Calculated properties

| Crystal | Space group | System | Theory | Remark | Result |
|---|---|---|---|---|---|
| InAl7N8 | Cm | Cr on Al's site, an ordered alloy, on the 4b site with 4 N neighbours at a mean 1.89 Å | HSE06 | less sure for a partly filled d or f shell; a charge may not be stable; the host's gap may be too narrow; this method missed its lab check | (2+/1+) double donor level above the valence band 0.25 eV; (2+/1+) double donor level below the conduction band 4.30 eV |
| diamond cubic Si | Fd-3m | interstitial Al, charge +2, spin 1/2, about Td symmetry, nucleus: Si with 4 Si at 2.35 to 2.36 Å, 4.85 Å from the atom with the most spin, mean of 4 alike | r2SCAN on HSE06 geometries | the isotropic part lacks core polarization | isotropic ²⁹Si hyperfine parameter A$_{iso}$ -59.8 MHz; anisotropic ²⁹Si hyperfine constant b (A∥ = a + 2b) -6.21 MHz |
| sphalerite zinc selenide | - | aluminum atom occupying a zinc lattice site | r2SCAN with HSE06 band edges | this method missed its lab check | highest stable charge state 1 e; minimum stable charge state 0.00 e |
| C adatom on Ru(10$\bar{1}$1) | - | - | rev-vdW-DF2 | - | shortest interfacial C–Ru bond, adsorbate C to surface Ru 2.01 Å |
| cleavage of the Si-Si bond in the silicon model cluster SiH(SiH$_3$)$_2$-SiH$_3$ by HF assisted by a second HF in water | - | 3 more waters included explicitly, 1 mol dm⁻³ etchant with its components already associated, proceeds associatively | DLPNO-CCSD(T)/CBS//B3LYP-D4 plus ωB97M-V/SMD solvation | this method missed its lab check; the change with temperature is unreliable | log10 of the reaction rate per bond in 1/s from the Eyring equation at 80 °C with the preassociated etchant complex at 1 M -10.5 |
| the gas-phase dissociation Rh(MeCp)(C4H6) → Rh(C4H6) + MeCp | - | ligand: butadiene | ωB97M-V//ωB97X-D3(BJ) | not checked against measurements | bond cleavage energy at 0 K 4.23 eV |
| monoclinic hafnium oxide | - | interstitial carbon atom, overall spin moment 1 μB when the defect charge is -1, 0 μB when it is -2, metastable arrangement when it is -1 | HSE06 | one charge is never the lowest (negative U); the host also self-traps holes; such barriers missed their lab check, and real ones can be far lower | Marcus barrier height for hole trapping at the defect with charge -2 1.09 eV |
| 3.12 cat.% Ca-doped tetragonal Hf$_{0.5}$Zr$_{0.5}$O$_2$ (P42/nmc) with 1.56% compensating plus 1.56% uncompensated vacancies on the O sites | - | fully relaxed, single Zr$_{16}$Hf$_{15}$CaO$_{62}$ SQS | HSE06 on r2SCAN+rVV10 geometries | the same calculation in r2SCAN+rVV10 missed its lab check | total energy relative to the ferroelectric orthorhombic phase (Pca21) 32.3 meV per formula unit |